Computed values

According to rev-vdW-DF2//r2SCAN+rVV10, the reaction MoCl5 → MoCl4* + Cl* at a full inhibitor layer of acetone (bound by acetone → C3H5O* + ½ H2; 4.7 per nm²), less one molecule per cell, on bare W(110) slab (1.48 nm² cell) (remark: not checked against measurements; the inhibitors move aside, over an unknown barrier) has a ΔE_TS (vs. separated reactants) of -2.11 eV, an activation barrier from the adsorbed state of 0.45 eV, a ΔE_TS = E_TS(with inhibitor) − E_TS(without inhibitor), best site on each surface of 4.03 eV and a reaction energy to the adsorbed products, relative to the separated reactants of -2.19 eV.

At the transition-state theory on optB88-vdW//r2SCAN+rVV10 level, the reaction O-H* + Ge2H6 → O-GeH3* + GeH4 on amorphous HfO2 with 6.7 OH per 100 Å² of surface (1.19 nm² cell, gas at 10 Pa) (remark: r2SCAN+rVV10 missed its lab check on sticking probabilities; a higher saddle may lie on the way; an approximate top, which may be no true saddle; one patch of a glass that a learned potential made) shows a common logarithm of the net per-site reaction rate in s⁻¹ at 150 °C, competition from other reactions ignored of -4.9, a common logarithm of the net per-site reaction rate in s⁻¹ at 250 °C, competition from other reactions ignored of -4.1, a common logarithm of the net per-site reaction rate in s⁻¹ at 350 °C, competition from other reactions ignored of -3.5 and a common logarithm of the net per-site reaction rate in s⁻¹ at 450 °C, competition from other reactions ignored of -3.0.

According to transition-state theory on rev-vdW-DF2//r2SCAN+rVV10, the reaction [C8H17O3P]H* + RuO4 → [C8H17O3P]ORuO2(OH)* at a full inhibitor layer of octylphosphonic acid (bound by OctPO3H2 → PC8H18O3* + ½ H2; 5.7 per nm²) on bare Ru(0001) (1.57 nm² cell, gas at 10 Pa) (remark: not checked against measurements; with estimated vibrations) has an Arrhenius activation energy of the surface reaction starting from the adsorbed state at 250 °C of 1.38 eV, a log10 of the surface reaction rate constant relative to the adsorbed state, k in s⁻¹, T = 250 °C of -2.4, a log10 of the backward rate constant (s⁻¹) at 250 °C of -3.3 and a log10 of the probability of reaction per gas-surface collision at 250 °C of -11.0.

At the transition-state theory on r2SCAN+rVV10 level, the reaction RuO4 → RuO4 (which only trades O with the surface, and is left with no bond to it) on (101) surface of α-cristobalite SiO2 with an areal chlorine density of 4.9 nm⁻² (1.63 nm² cell, gas at 10 Pa) (remark: this method missed its lab check on sticking probabilities; with estimated vibrations) shows a lg(A/s⁻¹) for the forward reaction of the adsorbed reactant, T = 250 °C of 11.3 and a log10 of the surface reaction rate constant relative to the adsorbed state, k in s⁻¹, T = 250 °C of -14.8.

According to transition-state theory on r2SCAN+rVV10, the reaction Mo(cht)(CO)3 → C10H7MoO3* + H* (by C-H scission, on the surface's metal atoms; Mo(cht)(CO)3 = tricarbonyl(cycloheptatriene)molybdenum) at a full inhibitor layer of 3-hexyne (bound by hexyne → C6H9* + ½ H2; 2.8 per nm²), less one molecule per cell, on bare TiN(100) (1.78 nm² cell, gas at 10 Pa) (remark: not checked against measurements; from a constrained structure, not a true saddle; its electronic state is in doubt; other bonds change too; with estimated vibrations) has an Arrhenius activation energy of the surface reaction starting from the adsorbed state at 250 °C of 1.57 eV, a lg(A/s⁻¹) for the forward reaction of the adsorbed reactant, T = 250 °C of 13.1 and a log10 of the surface reaction rate constant relative to the adsorbed state, k in s⁻¹, T = 250 °C of -2.0.

According to r2SCAN+rVV10, the reaction Hf(OiPr)4 → C12H27HfO4* + H* (by C-H scission; Hf(OiPr)4 = tetraisopropoxohafnium) at a full inhibitor layer of acetic acid (bound by AcOH → C2H3O2* + ½ H2; 6.7 per nm²), less one molecule per cell, on bare Cu(111) (1.48 nm² cell) (remark: the inhibitors move aside, over an unknown barrier) has a transition-state Bader charge of the reacting C atom of 0.82 e and a transition-state Bader charge of the reacting H atom of -0.20 e.

At the HSE06-D3(BJ)//r2SCAN+rVV10 level, the reaction C6H11* + H2O → C6H12O + H* at a full inhibitor layer of 3-hexyne (bound by hexyne + H* → C6H11*; 2.7 per nm²) on OH-terminated a-WO3 (4.1 OH/nm²) as a model for tungsten native oxide (1.46 nm² cell) (remark: r2SCAN+rVV10 missed its lab check on layers' densities and losses; one patch of a glass that a learned potential made) shows a reaction energy to the adsorbed products, relative to the separated reactants of 0.04 eV, an energy of the separated products relative to the separated reactants of 0.30 eV and a reaction energy for desorption of the gaseous product of 0.26 eV.

According to r2SCAN+rVV10, bis(ethylbenzene)molybdenum adsorbed on a-Al2O3 surface covered with fluorine at 7.2 atoms/nm² (2.22 nm² cell) (remark: one patch of a glass that a learned potential made; the slab has a lower form) has an adsorption-induced dipole moment per cell, positive if its positive end points away from the surface of 1.17 e Å, a ZPVE contribution to the adsorption energy of 0.05 eV and an entropy change on adsorption (harmonic approximation, 250 °C, 1 bar) of -199 J/(mol K).

According to RPBE//r2SCAN+rVV10, the reaction HfCp(NMe2)3 → Hf(C5H5)(NMe2)2* + NMe2* (HfCp(NMe2)3 = (cyclopentadienyl)tris(dimethylamido)hafnium) on bare TiC(100) (1.21 nm² cell) (remark: r2SCAN+rVV10 missed its lab check on barriers; a higher saddle may lie on the way; crowded by its periodic images; the saddle covers only part of the step; the saddle may be that of another motion) has an activation barrier from the adsorbed state of 0.68 eV and a ΔE_TS (vs. separated reactants) of 2.45 eV.